monoclinic ZrO2 (P21/c), carbon–magnesium defect pair (CO–MgZr), charge 0, spin 1, on the O site with 3 Zr at a mean 2.09 Å, about C1 symmetry, nucleus: Zr with 6 O at 2.04 to 2.32 Å and 1 C at 2.52 Å, 2.52 Å from the atom with the most spin by r²SCAN on HSE06 geometries (remark: the sign means little, as η is near 1) -> quadrupole coupling eQVzz/h of ⁹¹Zr -45.3 MHz
ordered Hf0.5Zr0.5O2 (Pc), aluminum–tungsten defect pair (AlZr–WHf), polar orthorhombic phase, Hf and Zr in alternate (001) planes, charge -1, spin 1, about C1 symmetry, nucleus: Zr with 7 O at 2.04 to 2.28 Å, 3.46 Å from the atom with the most spin by r²SCAN on HSE06 geometries (remark: not checked against measurements) -> quadrupole coupling eQVzz/h of ⁹¹Zr 21.8 MHz